Computed values

Compound & Space group & Method & Mean distance from the Sb site to its 5 nearest neighbours [Å] \\
\hline
TaSbO5 & P2/m & DFT (r2SCAN) & 1.942 \\
Sn2GeSb & Cm & DFT (PBEsol) & 3.004 \\